According to DFT-PBEsol, a 2-atom Au cluster on bare Ti-terminated TiN(111) (lowest-energy structure found, unreacted with the surface) (remark: the same calculation in r2SCAN+rVV10 missed its lab check; the program warned about an electronic state; the slab's magnetism may be an artefact) has an energy released per atom when isolated adatoms aggregate into the cluster (positive if exothermic) of 0.05 eV, an adatom detachment energy (one atom, final state an isolated adatom) of 0.09 eV, an E/atom above the bulk metal of -0.84 eV and an energy released per atom on forming the adsorbed cluster from free gas-phase atoms (positive if exothermic) of 4.57 eV.
According to r2SCAN+rVV10, a 3-atom Ru cluster adsorbed on Si(111) whose top Si atoms each carry one CH3 (lowest-energy structure found, unreacted with the surface) (remark: this method missed its lab check; may include a change of the surface itself; an atom lies within the surface; includes the cost of raising sunken adatoms to the surface; rests on an intact structure that is metastable against reacting with the surface) has an energy released per atom when isolated adatoms aggregate into the cluster (positive if exothermic) of -2.34 eV.